Task: estimate the r²SCAN result for the (100) surface of Zr8N5 in C2/m.
Answer: E_surf 2.40 J/m^2

Task: estimate the r²SCAN result for monazite-type bismuth orthoarsenate(010).
Answer: E_surf 0.51 J/m^2

Q: What does GGA-PBEsol give for Mo₅C₂(001) in C2/c?
A: The E_surf is 2.92 J/m^2.

Task: estimate the r²SCAN result for Ni₂GaGe₃(111) in C222₁ (NM calculation).
Answer: E_surf 1.05 J/m^2

Q: What does r2SCAN+rVV10 give for AlZr₃N₄(310) in Pm3̄m?
A: The E_surf is 1.68 J/m^2.

Task: estimate the r²SCAN result for the (0001) surface of Ca2Co2I in P63/mmc.
Answer: E_surf 0.29 J/m^2

Q: What does r²SCAN give for NiIr₇(110) in Fm3̄m?
A: The E_surf is 2.88 J/m^2.

Q: What does r²SCAN give for NbCuSi(112) in Pnma?
A: The E_surf is 2.11 J/m^2.

Task: estimate the r²SCAN result for Mn₃Pd₇(111̄) in C2/m.
Answer: E_surf 1.76 J/m^2

Task: estimate the DFT-LDA result for HfNbB₂(001) in Amm2.
Answer: E_surf 2.76 J/m^2

Task: estimate the r²SCAN result for Ag₇Te₂Se₂(100) in Cm.
Answer: E_surf 0.23 J/m^2

Task: estimate the r²SCAN result for Zn₂GaO₂N(101̄0) in P6₃mc.
Answer: E_surf 1.44 J/m^2

Task: estimate the r²SCAN result for the (331) surface of Heusler Ni2NbGa in Fm-3m (no spin).
Answer: E_surf 2.05 J/m^2

Task: estimate the r²SCAN result for MgZnSe₂(011̄8) in R3m.
Answer: E_surf 0.47 J/m^2

Q: What does r2SCAN+U+rVV10 give for the (100) surface of CoGa2O4 in Fd-3m?
A: The E_surf is 1.61 J/m^2.

Task: estimate the r²SCAN result for Sc₄Mg₃Cu(310) in Im3̄m.
Answer: E_surf 1.22 J/m^2